Computed values

According to HSE06 ΔSCF on r²SCAN+rVV10 geometries, a surface Ga atom (bonded to 5 O; 1.6 Å below the adsorbate-free surface's top heavy atom) beside the adsorbed product of the step O-H* + Si2Cl6 → O-Si(SiCl3)Cl2* + HCl (SiCl3 = trichlorosilyl) on OH-terminated β-Ga<sub>2</sub>O<sub>3</sub>(010) with 5.8 terminal and 5.8 bridging hydroxyls per nm² (coverage 0.73 per nm²) (remark: its lab check passed, but had no case like this; the product may have lower forms) has a Ga 2p3/2 CLS relative to the substrate component of 0.33 eV.
According to r2SCAN, crystalline GaSb (F-43m) containing 6.25 Se_Sb impurities per hundred Sb sites (1.1×10²¹ cm⁻³) (periodic array of neutral dopants, at the undoped r2SCAN+rVV10 lattice, no spin-orbit coupling) (remark: not checked against measurements; the sampled k-points may miss some valleys) has an ε<sub>F</sub> − ε<sub>c</sub> for the undoped host with a jellium background at matched electron concentration of 0.645 eV.
According to r²SCAN+rVV10, a slab model of the tetragonal Hf<sub>0.5</sub>Zr<sub>0.5</sub>O<sub>2</sub> (101) surface (P42/nmc, free-standing, 2 cation layers) (indexed on a 3.6 × 3.6 × 5.2 Å cell, Hf and Zr in alternate planes, with 4 × (O replaced by 2 F) on each face per 45 Å² cell) (remark: not checked against measurements; the film left that phase as it relaxed, and what it became depends on the search) has a mean bond length of F bound to 1 cation (at the face with the higher vacuum level) of 1.88 Å, a mean Bader charge of F bound to 1 cation (at the face with the higher vacuum level) of -0.64 e, an average bond length of 2-fold coordinated F at the surface with the higher vacuum level of 2.11 angstrom, an average Bader charge of F bonded to 2 cations at the surface with the higher vacuum level of -0.73 e, an average bond length of 3-fold coordinated F at the surface with the higher vacuum level of 2.26 angstrom and an average Bader charge of F bonded to 3 cations at the surface with the higher vacuum level of -0.78 e.
According to r2SCAN, an O atom (bonded to 4 In; 3.06 Å from the defect) at an O vacancy (charge +2; the missing O was bonded to 3 In; nearest metals In at 2.3 Å, In at 2.4 Å, In at 2.4 Å, In at 3.2 Å and In at 3.5 Å) in amorphous In-Zn-O with In:Zn = 5:1 (remark: such values missed their lab check; a learned potential made the glass) has a nuclear quadrupole coupling constant C_Q of ¹⁷O of -1.02 MHz and an EFG asymmetry parameter η of 0.85.
According to ωB97M-V//ωB97X-D3(BJ), the gas-phase ion-pair formation e⁻ + Sc(vinyl)3 → Sc(vinyl)2⁺ + C2H3⁻ + e⁻ (remark: not checked against measurements) has a reaction threshold energy from thermochemistry at 0 K of 8.43 eV.
At the RPBE//rev-vdW-DF2 level, adsorbed N(CH<sub>3</sub>)<sub>2</sub> on Mo(321) with preadsorbed C at 7.2 atoms/nm² (1.67 nm² cell) (remark: the same calculation in rev-vdW-DF2 missed its lab check on clean surfaces; the surface itself rearranges; the clean surface's cell may differ in width) shows an adsorption energy relative to that on the clean surface (positive = destabilized) of -0.42 eV.
According to RPBE//rev-vdW-DF2, the reaction Rh(CH2CHCHCH2)(Cp)* → Rh(cyclo[CCHCHCHCH])(CH2CHCHCH2)* + H* on Rh(111) precovered with 12.7 H per nm² (1.57 nm² cell) (remark: an adsorbate's ring lies on the surface, and has nearly left its metal; an adsorbed state may be short-lived; the barrier may be too high, as the path starts above the reactants' lowest state; the reactant is unbound in this method, so this means little) has an activation energy from the adsorbed reactant of 0.97 eV.
According to ωB97M-V/C-PCM//B3LYP-D4, the aqueous cleavage of the Si-O bond of Si(NH2)3-OSiH3 (a cluster model of silicon oxynitride) by two HF (3 further explicit waters, etchant at 1 mol/L, its parts already together, associative path) (remark: this method missed its lab check) has a G<sub>rel</sub> of the 3rd intermediate (adduct, T = 25 °C, zero at isolated reactants) of -93.1 kJ/mol, a G<sub>rel</sub> of the 4th TS (Si–O bond-breaking step, 25 °C, separated reactants as reference) of -23.2 kJ/mol and a free energy of the product complex with respect to the isolated reactants at 25 °C of -78.1 kJ/mol.
According to LAK on r²SCAN geometries, an O atom (bonded to 1 Ga and 3 Zn; 2.94 Å from the defect) at an O vacancy with one H 3.6 Å away (charge -1; as H on metal; the missing O was bonded to 3 In and 1 Ga; the metals nearest to the vacant site are Zn at 1.5 Å, Ga at 1.6 Å, In at 2.5 Å, Zn at 2.8 Å and Zn at 3.5 Å) in a-In–Ga–Zn–O with cation ratio In:Ga:Zn = 3:1:2 (remark: such values missed their lab check; a learned potential made the glass; it may ionize in a larger cell; metals trap two of the electrons, and in HSE06 such forms are almost never as stable as charge +1) has a nuclear quadrupole coupling constant C_Q of ¹⁷O of -3.76 MHz.
At the HSE06 ΔSCF on r²SCAN+rVV10 geometries level, a C atom (bonded to H and 2 C; C-C 1.39 Å) of intact adsorbed aniline on AlN(0001) surface with three F atoms per four surface Al atoms (coverage 1.00 per nm²) (remark: its lab check passed, but had no case like this; the slab has an unscreened polarization field; the slab's own field lowers the top's lines by roughly 0.55 eV against the substrate's; a bond of the surface opens) shows a C 1s BE (vs. E<sub>vac</sub> of the adsorbate-free surface, one-point calibration to experiment) of 290.91 eV.
According to r2SCAN, an O atom (bonded to 2 Ga and 1 Zn at 1.85 to 1.91 Å) in amorphous In-Ga-Zn oxide (In:Ga:Zn = 1:2:1) (defect-free, quenched sample 6) (remark: such values missed their lab check; a learned potential made the glass) has a nuclear quadrupole coupling constant C_Q of ¹⁷O of 4.87 MHz and an EFG asymmetry parameter η of 0.66.
At the TASK level, Si replacing N near the interface of Si<sub>3</sub>N<sub>4</sub> on the polar GaN surfaces (3.9 Å into the GaN from interface 1, the Ga face, (0001), of GaN against Si3N4) (remark: one site in one model; includes a wider rearrangement of the stack; the same calculation in HSE06 missed its lab check) shows a trap energy E<sub>T</sub> − E<sub>V</sub> for the +3/+2 transition, with respect to the GaN valence band of 1.92 eV and a trap energy E<sub>T</sub> − E<sub>V</sub> for the +2/-1 transition, with respect to the GaN valence band of 1.82 eV.